Simulation summary

DD-RSH-CAM run on MgZn7Se8 (F-43m), Cu on Mg's site, an ordered alloy finished: distance from the Cu atom to its nearest neighbour, Se (charge 0) = 2.42 Å, displacement of the Cu atom from the lattice site (charge 0) = 0.01 Å, distance from the Cu atom to its nearest neighbour, Se (charge -1) = 2.43 Å, displacement of the Cu atom from the lattice site (charge -1) = 0.01 Å